| formula | system | method | remark | Rh-C distance in the transition state (breaking bond) [Å] | magnitude of the transition state's imaginary frequency (rigid slab) [cm-1] | net Bader charge on the adsorbate in the transition state [e] | zero-point correction to the forward barrier [eV] |
|---|---|---|---|---|---|---|---|
| reaction Rh(C2H4)2(Cp)* → Rh(C2H4)(Cp)* + C2H4* on Rh(111) precovered with 5.7 NH per nm² | 1.57 nm² cell | rev-vdW-DF2 | - | 3.45 | 46 | -0.03 | -0.11 |
| reaction Rh(C2H4)2(Cp)* → Rh(C2H4)2* + (Cp)* on Al/Rh-terminated RhAl(110) | - | rev-vdW-DF2 | the saddle is mainly another motion than the bond's breaking | 2.13 | 39 | -0.20 | -0.11 |